r2SCAN on r2SCAN+rVV10 geometries predicts that the reaction B-O + HF → B-F + H-O of one molecule with one B-O bond in borophosphosilicate glass with three B and two P to 14 Si (modelled as Si28B6P4O75) (at one 1.36 Å bond picked as typical, with the attacked B bonded to 3 O, and the leaving O to 1 B and 1 Si at an angle of 127° to the bond) (remark: not checked against measurements; the glass is a bond-switching model) has an insertion energy of the intact molecule from the gas phase to a site beside the bond in the empty glass of -0.58 eV.
r2SCAN-D4/SMD//B3LYP-D4 with 12 explicit outer waters predicts that the acid dissociation [Ca(OH)(H₂O)₆]⁺ ⇌ [Ca(OH)₂(H₂O)₅] + H⁺ in water (remark: the same calculation in ωB97M-V/SMD missed its lab check; the method's mean absolute error on like measurements is 2.6 log units) has a pKa (25 °C) of 11.0.
ωB97M(2)//PBE0-D3(BJ) predicts that the gas-phase reaction WO2Cl2 + H2 → WO2HCl + HCl (remark: not checked against measurements) has a 298 K reaction enthalpy of 116.4 kJ/mol.
r2SCAN + Boltzmann transport with a constant relaxation time predicts that NiRhAs (P4/nmm) (r2SCAN-optimized geometry) (remark: this method missed its lab check on Hall coefficients for a constant mean free path) has a weak-field ordinary Hall coefficient at 295 K with the magnetic field along the a axis of -3.83 ×10⁻¹⁰ m³/C, an initial slope dρ_H/dB of the ordinary Hall resistivity at 295 K for B ∥ c (negative if electron-like) of 2.28 ×10⁻¹⁰ m³/C and a 295 K ordinary Hall coeff. (low field, avg. over directions, − for electrons, + for holes) of -1.80 ×10⁻¹⁰ m³/C.
ωB97M-V//ωB97X-D3(BJ) gives the reaction GaCl₃(NH₃)(g) + e⁻ → GaCl₂(NH₃)⁺(g) + Cl⁻(g) + e⁻ (remark: not checked against measurements) a 0 K thermochemical threshold energy of 7.54 eV.
scalar-relativistic r2SCAN predicts that the Fe + Ag system (two neutral atoms in free space) (lowest-energy state found, μ > 0 for Ag(δ+) polarity) has a dipole moment at a separation of 0.3 Å of 1.01 D, a dipole moment at a separation of 0.35 Å of 2.31 D, a dipole moment at a separation of 0.4 Å of 2.32 D, a dipole moment at a separation of 0.45 Å of 2.65 D, a dipole moment at a separation of 0.5 Å of 0.93 D and a dipole moment at a separation of 0.6 Å of 0.26 D.
LC-ωPBE-D3(BJ)/SMD//B3LYP-D4 predicts that the aqueous cleavage of the Ga-O bond of Ga(OH)2(H2O)-OIn(OH)2(H2O) (a cluster model of an oxide of In, Ga, Zn or Sn, such as IGZO or ITO) by HF with H3O⁺ (3 further explicit waters, etchant at 1 mol/L, its parts already together, a path on which the metal first binds the new group) (remark: this method missed its lab check; includes the metal's uptake of water; the metal may hold too few waters; forms with a further bridge, which can be much lower, were left out) has a ΔG of the reactant complex vs. separated reactants (25 °C) of -94.7 kJ/mol, a Gibbs free energy of the first transition state (Ga-F bond formation) relative to the separated reactants at 25 °C of -41.7 kJ/mol, a Gibbs free energy of the first intermediate (bond intact, new non-water ligand on the metal) relative to the separated reactants at 25 °C of -110.9 kJ/mol, a Gibbs free energy change from the isolated reactants to the second transition state (hydrogen transfer) at 25 °C of -58.7 kJ/mol, a free energy of intermediate 2, with the bond unbroken and a new non-aqua ligand on the metal centre, relative to the isolated reactants at 25 °C of -59.2 kJ/mol and a Gibbs energy ΔG of the post-reactive complex relative to the reactants at infinite separation (25 °C) of -82.1 kJ/mol.
r2SCAN-D4//ωB97X-D3(BJ) gives the gas-phase ion-pair formation e⁻ + NiF(dmamp) → NiF⁻ + dmamp⁺ (rearranged) + e⁻ (dmamp: 1-dimethylamino-2-methyl-2-propoxo) (remark: not checked against measurements; a ground state's spin is unsure) a 0 K thermochemical threshold energy of 8.06 eV.
rev-vdW-DF2 gives the C54-TiSi₂(111) slab with one C atom substituted at the Ti site 1.8 Å below its Si-terminated surface (c > b > a cell setting, C does not stay on the site when relaxed) (remark: this method missed its lab check on pure metals; the clean surface is partly reconstructed; reference state: metastable, as a structure with a displaced host atom lies lower) a solute segregation energy (zero at the corresponding site 4.7 Å deep, negative where this site is more stable) of -1.14 eV.
r2SCAN+rVV10 gives the reaction Zr(NMe2)2* + 2 F* → ZrF2(NMe2)2(g) at the added Zr atom (originally bonded to 6 F) on (100) surface of β-ZrF₄ with one ZrF₄ unit added (lateral cell area of 1.54 nm²) (remark: not checked against measurements; a state may be metastable) an etch product desorption energy of 2.59 eV.
r2SCAN + Boltzmann transport with a constant mean free path predicts that ZrAs (Fm-3m) (r2SCAN structure) (remark: this method missed its lab check; the lattice has imaginary phonons at 295 K in one or more functionals) has a low-field Hall coefficient R0 at T = 295 K of -1.98 ×10⁻¹⁰ m³/C.
DFT-PBEsol predicts that the band of the symmetric N-H stretch of NH2 bonded to Si (4 modes per cell) on Si(100)-2×1 saturated with one NH₂ and one H per dimer (NH₂ groups aligned on one side of the row) (lateral cell size 1.2 nm²) (remark: not checked against measurements) has an IR intensity per cell with the field normal to the surface of 16 km/mol.